Computed values

am-In2O3, O atom (bonded to 4 In; 2.81 Å from the defect) at interstitial H (charge +1; as a hydroxyl; nearest metals In at 2.4 Å, In at 2.4 Å, In at 2.8 Å, In at 2.9 Å and In at 3.3 Å) | LAK on r2SCAN geometries (remark: such values missed their lab check; a learned potential made the glass) | ¹⁷O C_Q: 2.30 MHz
low-density amorphous InGaZnO4 (5.24 g/cm³), O atom (bonded to 1 In and 3 Zn; to 2 In and 2 Zn without the defect; 3.87 Å from the defect) at an O vacancy (charge 0; the missing O was bonded to 1 In, 1 Ga and 1 Zn; nearest metals Ga at 1.4 Å, Zn at 1.8 Å, In at 2.2 Å, Zn at 3.0 Å and In at 3.5 Å) | HSE06 on r2SCAN geometries (remark: such values missed their lab check; a learned potential made the glass) | ¹⁷O C_Q: -2.96 MHz